[r2SCAN on HSE06 geometries] monoclinic HfO2, lutetium-tin pair (Lu(Hf)–Sn(Hf)), charge +1, spin 1, about C1 symmetry, nucleus: Hf with 7 O at 2.01 to 2.34 Å, 3.77 Å from the atom with the most spin: net spin within the atom's Voronoi cell = -0.015 electrons
[DD-PBE0 on HSE06 geometries] 4H-SiC in P6_3mc, chlorine-nitrogen pair (Cl(C)–N(C)), 4H polytype, charge -1, spin 1/2, on the hexagonal site of C and the hexagonal site of C, about C1 symmetry, nucleus: Si with 3 C at 1.83 to 1.84 Å and 1 Cl at 2.43 Å, with the most spin: net spin within the atom's Voronoi cell = 0.287 electrons